Computed values

compound	space group	theory	result
BaS<sub>4</sub>SnZn	Fdd2, orthorhombic	r2SCAN+rVV10 shifted to the HSE06 gap	a-axis refractive index at 589 nm 2.34; refractive index n<sub>b</sub> at 589 nm 2.26; index of refraction for c-polarized light (589 nm) 2.43
C<sub>2</sub>NTi<sub>8</sub>	C2/m, monoclinic	r²SCAN	elastic constant C<sub>11</sub> 310 GPa; elastic constant C<sub>12</sub> 80.9 GPa; elastic constant C<sub>13</sub> 93.8 GPa; elastic constant C<sub>22</sub> 339 GPa; elastic constant C<sub>23</sub> 87.6 GPa; elastic constant C<sub>33</sub> 283 GPa
BiIn<sub>3</sub>Se<sub>6</sub>	P2<sub>1</sub>/m, monoclinic	r2SCAN+rVV10	E<sub>form</sub> -0.60 eV/atom
BeCs<sub>2</sub>SnTe<sub>4</sub>	Fddd, orthorhombic	r2SCAN+rVV10	Be NQCC (absolute value) 0.045 MHz; maximum beryllium nuclear quadrupole resonance (NQR) frequency 0.026 MHz; EFG V<sub>zz</sub> (Sn) 1.09 ×10²¹ V/m²; (V<sub>xx</sub> − V<sub>yy</sub>)/V<sub>zz</sub> at the Sn site 0.47; EFG V<sub>zz</sub> (Te) 46.5 ×10²¹ V/m²; (V<sub>xx</sub> − V<sub>yy</sub>)/V<sub>zz</sub> at the Te site 0.48
Ge<sub>2</sub>NiRhY	P4/nmm, tetragonal	r²SCAN	volume-normalized absorption cross section of a small nanosphere in water (400–700 nm) 18 μm²/μm³; volume-normalized absorption cross section of a small nanosphere in water (700–1350 nm) 6.0 μm²/μm³
C<sub>3</sub>Sr<sub>2</sub>	Fdd2, orthorhombic	r²SCAN	effective mass of electrons along the crystallographic c axis 1.0 m0; m<sub>e</sub>*[010] 1.4 m0; effective mass of electrons along the crystallographic a axis 2.3 m0
Ce3NpO8	R-3m	r2SCAN+U	Np local moment 2.65 Bohr magnetons
AlNi<sub>2</sub>Zr<sub>5</sub>	I4/mmm, tetragonal	r²SCAN	magnetization M 0.00 μB per atom